Calculated properties

Zn₆Ba₅TlLi₅K₆GeF₃₆ (space group Cm, No. 8) by HSE06 => calculated minimum direct energy gap 5.26 eV